DFT results

According to transition-state theory on rev-vdW-DF2//r2SCAN+rVV10, the etch step (*O)3Si(OH) + SF4(g) → (*O)3SiF + SF3(OH)(g) (SF4 replacing OH) on amorphous SiO2 surface bearing 4.1 OH per square nanometre (1.45 nm² cell, Si site starting with 1.59, 1.61, 1.64 and 1.65 Å bonds to O) (remark: r2SCAN+rVV10 missed its lab check on barriers; one patch of a glass that a learned potential made; one site of one small amorphous model; the surface is metastable, as it has a lower form) has a log10 of the rate of passing over the activation barrier in s⁻¹ per available site, gas reactant at 1 Torr, 25 °C of -11.2, a log10 of the rate of passing over the activation barrier in s⁻¹ per available site, gas reactant at 1 Torr, 250 °C of -6.1, a log10 of the rate of passing over the activation barrier in s⁻¹ per available site, gas reactant at 1 Torr, 600 °C of -3.2, a log10(k/s⁻¹) from the adsorbed state at 25 °C of -6.8, a log10(k/s⁻¹) from the adsorbed state at 250 °C of 1.2 and a log10(k/s⁻¹) from the adsorbed state at 600 °C of 5.5.

According to HSE06-D3(BJ)//r2SCAN+rVV10, pyrrole adsorbed on a-HfO2 slab with 6.7 surface OH per nm² (1.19 nm² supercell) (remark: not checked against measurements; one patch of a glass that a learned potential made) has a molecular adsorption energy (negative if bound) of -0.96 eV.

According to HSE06 ΔSCF on r2SCAN+rVV10 geometries, a C atom (in CH3; bonded to 3 H, and to In of the surface) of reacted (3-dimethylaminopropyl)dimethylindium (split into C6H15InN (on O) and CH3 (on In)) on bare amorphous InGaZnO4 (coverage 0.86 per nm²) (remark: its lab check passed, but had no case like this; one small patch, and a learned potential made the glass; other products may be lower) has a C 1s binding energy (referenced to the vacuum level of the adsorbate-free surface, calibrated to one measured line) of 289.60 eV.

According to r2SCAN+rVV10, the reaction 1/2 S2(g) → S(surface) on initially clean Ru(0001) after adsorption of 1.3 S atoms per nm² (0.76 nm² surface cell) (remark: this method missed its lab check) has a cumulative average reaction energy up to this coverage, starting from zero of -3.71 eV.

According to r2SCAN+rVV10, the reaction [C5HF6O2]* + Mo(CO)6 → [C5HF6O2]Mo(CO)5* + CO at a full inhibitor layer of hexafluoroacetylacetone (enol) (bound by Hhfac → C5HO2F6* + ½ H2; 2.6 per nm²) on clean molybdenum (110) surface (1.54 nm² supercell) (remark: an unconfirmed saddle) has a QTAIM charge of the reacting O atom at the transition state of -1.15 e, a QTAIM charge of the reacting Mo atom at the transition state of 1.44 e and a QTAIM charge of the reacting C atom at the transition state of 1.17 e.

According to r2SCAN+rVV10, SiH3 adsorption on OH- and H-covered Si(100)-2×1, one OH and one H per dimer, all OH on the same side of the row (molecular adsorption, coverage 0.85 nm⁻²) (remark: at best metastable, as a reacted form is lower in r2SCAN+rVV10; a bond of the surface opens) has a substrate deformation energy E_def,sub of 2.18 eV, an E(adsorbate in adsorbed geometry) − E(relaxed free adsorbate) of 0.03 eV, an interaction energy between the deformed adsorbate and the deformed surface of -3.05 eV, a non-local dispersion part of the adsorption energy of -0.18 eV, a change in zero-point energy upon adsorption of 0.10 eV and a harmonic wavenumber of the highest-frequency adsorbate mode of 2190 1/cm.

According to transition-state theory on optB88-vdW//r2SCAN+rVV10, tetrakis(tert-butoxo)hafnium adsorbed on a full inhibitor layer of acetylacetone (enol) (bound by Hacac + NH2* → C5H7O2* + NH3; 3.4 per nm²) on a-Si3N4 with 4.3 NH2/nm² and 4.3 NH/nm² (1.16 nm² supercell, gas pressure 10 Pa) (remark: not checked against measurements; crowded by its periodic images; one patch of a glass that a learned potential made; the slab has a lower form; with estimated vibrations) has a log10 of the equilibrium fractional coverage of the molecular (non-dissociated) precursor state at 250 °C, ignoring its reactions of -4.4.

According to HISS, an interstitial O2 molecule in amorphous Ga2O3 (mean over sites beside voids) (remark: a learned potential made the glass; not checked against measurements, and a related check on crystals missed) has a trap depth E_c − E_t (0/-2) of 1.46 eV, a trap depth E_c − E_t (0/-1) of 1.33 eV and a trap depth E_c − E_t (-1/-2) of 1.58 eV.

At the ωB97M-V//ωB97X-D3(BJ) level, gas-phase fragmentation of the NbF2Cl⁻ anion to NbFCl⁻ and atomic fluorine (remark: not checked against measurements; a ground state's spin is unsure) shows a dissociation energy at 0 K of 5.95 eV.

At the B3LYP-D4/C-PCM level, the third intermediate in the aqueous cleavage of the Ge-N bond of Ge(OH)3-NH2 (a cluster model of the oxidised surface of a nitride of Ge) by H2O2 (keeping its O-O bond) (3 further explicit waters, etchant at 1 mol/L, associative path; at this point: adduct) shows a Ge-N bond distance (bond to the leaving group) of 2.045 Å.

At the PBEsol on HSE06 geometries level, V_Ge in Ge (at the measured lattice, charge -3, spin 1/2, about C1 symmetry, nucleus: Ge with 4 Ge at 2.46 to 2.53 Å, 2.53 Å from the atom with the most spin) (remark: probably depends on the cell's size; sensitive to the k-mesh; rough, as it's sensitive to the k-mesh; the isotropic part lacks core polarization) shows an isotropic component of the germanium-73 hyperfine tensor of -16.5 MHz and a ⁷³Ge anisotropic hf coupling A_aniso (A∥ = A_iso + 2A_aniso) of -2.31 MHz.

At the LAK level, substitutional Al on the Hf site in the Pt(111)/m-HfO2(010)/Pt(111) metal–insulator–metal stack (in monoclinic HfO2, 10.5 Å from the outermost electrode layer at interface 2, site with 7 O nearest neighbours, areal density 9.4×10¹³ cm⁻²) (remark: one site in one model; run without spin) shows an equilibrium defect charge state at the electrode's Fermi level of -1 e, a number of electrons donated to the metal gate by the defect, Bader partitioning of -0.42 and a Q_Bader(Al) of 2.60 e.

According to DFT-HSE06, As on C's site next to a vacancy of C in C in Fd-3m (charge 0, spin 1/2, about C2h symmetry, nucleus: As with 6 C at 1.99 to 2.02 Å, part of the defect, 2.01 Å from the atom with the most spin) (remark: the isotropic part lacks core polarization; in a test radical the isotropic part was over 25% off the all-electron value) has an arsenic-75 hyperfine tensor eigenvalue with the smallest absolute value of -206 MHz, an intermediate-magnitude principal value of the ⁷⁵As hyperfine tensor of -236 MHz and a largest-magnitude principal value of the ⁷⁵As hyperfine tensor of -250 MHz.

At the DFT (LDA) level, an antiparallel bilayer of MoSi2N4 midway between AbBcBbA BaAcAaB and AbBcBbA CbBaBbC stacking (stacking notation starts at the bottom, capitals mark anions) (remark: not checked against measurements) shows an energy relative to AbBcBbA BaAcAaB stacking of 31.46 meV per unit cell and a perpendicular distance between facing atomic planes of neighbouring layers of 3.113 Å.

At the DFT-r2SCAN level, a Ga atom (bonded to 5 O at 1.90 to 1.97 Å) in non-crystalline In–Ga–Zn oxide with [In]:[Ga]:[Zn] = 2:3:1 (pristine, quenched model 1) (remark: such values missed their lab check; a learned potential made the glass) shows a ⁷¹Ga quadrupolar coupling constant C_Q of -13.6 MHz and an asymmetry parameter of the nuclear quadrupole interaction of 0.76.

According to HSE06 ΔSCF on r2SCAN geometries, the (As_Ga–N_As) defect complex in GaAs (charge 0, atom: Ga with 1 N at 1.93 Å and 3 As at 2.46 to 2.53 Å, 1.9 Å from the defect) (remark: such values missed their lab check, which had only other elements; one k-point can split like atoms by about 0.3 eV) has a Ga 2p binding energy shift with respect to the pristine bulk of -0.11 eV.

According to rev-vdW-DF2, trifluoroacetylacetone (enol) adsorbed on bare Ir(111) (molecular adsorption, coverage 0.98 nm⁻²) (remark: the same calculation in r2SCAN+rVV10 missed its lab check) has an adsorption energy, defined as E(adsorbate/surface) − E(surface) − E(free adsorbate) of -1.54 eV.

At the r2SCAN-D4//ωB97X-D3(BJ) level, fragmentation of a free NiBr molecule into the Ni⁻ anion and atomic bromine upon electron capture (remark: not checked against measurements; includes a large, rough spin-orbit shift) shows a 0 K thermochemical threshold energy of 2.36 eV.